Compound	Symmetry	Case	Method	Remark	Result
Ni2Rh4IrPt	P4/mmm	-	r2SCAN + spin-orbit coupling	-	orbital moments (spins along c, Rh) 0.043 μB; orbital moments (spins along c, Ir) 0.022 μB; orbital moments (spins along c, Pt) 0.053 μB; orbital moments (spins along [110], Rh) 0.049 μB; orbital moments (spins along [110], Ir) -0.008 μB; orbital moments (spins along [110], Pt) 0.015 μB
Sc4FeIn3	P4/mmm	-	r2SCAN + spin-orbit coupling	-	orbital moments (spins along c, Fe) 0.047 μB; orbital moments (spins along a, Fe) 0.056 μB
InAs(100) [F-43m] on a PtAs2(100) [Pa-3] substrate	-	-	r2SCAN+rVV10 with HSE06 band edges	-	valence offset (film less substrate) -0.14 eV
chalcopyrite ZnSnN2	-	tin on the zinc site (SnZn)	r2SCAN with HSE06 band edges	further charges may be stable	transition level above valence band (+1/0) 1.17 eV
Y4AuAsTe2	P2/m	197Au Mössbauer spectroscopy	r2SCAN+rVV10	-	quadrupole splitting (Au) -2.37 mm/s; field gradient Vzz (Au) -20.4 ×10²¹ V/m²; field gradient's asymmetry (Au) 0.76
double perovskite Ca2MgWO6	-	tungsten on the magnesium site (WMg)	r2SCAN with HSE06 band edges	-	transition level above valence band (+2/+1) 3.90 eV; transition level below conduction band (+2/+1) 0.95 eV; transition level above valence band (+1/0) 4.43 eV; transition level below conduction band (+1/0) 0.42 eV; transition level above valence band (0/-1) 4.60 eV; transition level below conduction band (0/-1) 0.25 eV
PbSb2O6-type CaSb2O6	P-31m	W on Sb's site	DD-RSH-CAM	-	transition level below conduction band (+1/0) 1.96 eV
cubic Sc2O3	-	hafnium incorporated on the scandium sublattice (HfSc), Wyckoff position 24d at (0.29, 0, 0.25), chemical potential limit that minimizes the defect formation energy	r2SCAN with HSE06 band edges	-	formation energy with Fermi level in mid gap -1.67 eV
FePd4Cu3	P4/mmm	-	r2SCAN + spin-orbit coupling	-	magnetic anisotropy constant 0.042 MJ/m³; magnetic anisotropy energy 0.028 meV per magnetic atom
Pd3Pt2Au	P4/mmm	-	r²SCAN	-	field gradient Vzz (Pt) -1.61 ×10²¹ V/m²; field gradient's asymmetry (Pt) 0.00; field gradient Vzz (Au) 1.65 ×10²¹ V/m²; field gradient's asymmetry (Au) 0.00; quadrupole coupling size (Au) 21.8 MHz; highest NQR line (Au) 10.9 MHz
Y2ScAuO	P4/mmm	197Au Mössbauer spectroscopy	r²SCAN	-	quadrupole splitting (Au) 0.79 mm/s; field gradient Vzz (Au) 7.42 ×10²¹ V/m²; field gradient's asymmetry (Au) 0.00
FePd3Pt4	C2/m	-	r²SCAN	-	field gradient's asymmetry (Fe) 0.15
CsCrP2S7	C2	temperature: 300 K	r²SCAN	-	median speed (heat carriers) 1.4 km/s
Li2AgAuI4	I-42m	197Au Mössbauer spectrum	r2SCAN+rVV10	-	quadrupole splitting (Au) -0.04 mm/s; field gradient Vzz (Au) -0.34 ×10²¹ V/m²; field gradient's asymmetry (Au) 0.00
monoclinic Ga2O3	-	vacancy–zirconium defect pair (VO–ZrGa)	r²SCAN	at or just beyond a band edge in HSE06	transition level above valence band (0/-1) 3.64 eV
Gd2YMg3AgAu2	Amm2	197Au Mössbauer spectroscopy	r²SCAN	-	quadrupole splitting (Au) 2.16 mm/s; field gradient Vzz (Au) 20.3 ×10²¹ V/m²; field gradient's asymmetry (Au) 0.07
CoPd2	I4/mmm	-	r2SCAN + spin-orbit coupling	-	orbital moments (spins along a, Pd) 0.026 μB
W2FeB2	P4/mbm	-	r2SCAN + spin-orbit coupling	-	orbital moments (spins along a, Fe) 0.118 μB
ZnWN2	P63/mmc	niobium incorporated on the tungsten sublattice (NbW), equilibrated with the crystal's decomposition phases	r2SCAN with HSE06 band edges	-	formation energy with Fermi level at valence band top (charge 0) 0.38 eV; formation energy with Fermi level at valence band top (charge -1) 0.39 eV
Fd-3m C(100) on I-42m Cu2ZnGeSe4(001)	-	-	r2SCAN+rVV10 with HSE06 band edges	-	valence offset (film less substrate) -1.01 eV; conduction offset (film less substrate) 3.54 eV
In2Se3	P-3m1	-	HSE06 + spin-orbit coupling	-	undoped Seebeck coefficient (300 K) -464 μV/K
Sb2S3	C2/m	manganese incorporated on the antimony sublattice (MnSb), Wyckoff position 4i (0.13, 0, 0.49), at the chemical potential limit that most favours the defect	r2SCAN+rVV10 with HSE06 band edges	further charges may be stable	formation energy with Fermi level at valence band top (charge +4) 1.25 eV; formation energy with Fermi level at valence band top (charge +1) 0.67 eV; formation energy with Fermi level at valence band top (charge 0) 0.90 eV
NiRhCu	P21/m	-	r2SCAN + spin-orbit coupling	-	orbital moments (spins along b, Rh) 0.040 μB; orbital moments (spins along b, Cu) 0.002 μB; orbital moments (spins along [1 0 −0.20], Ni) 0.069 μB; orbital moments (spins along [1 0 −0.20], Rh) 0.031 μB; orbital moments (spins along [1 0 −0.20], Cu) 0.002 μB
LaCu3Ni4O12	Im-3	-	r²SCAN	-	spin wave stiffness 375 meV Å²; exchange stiffness 3.1 pJ/m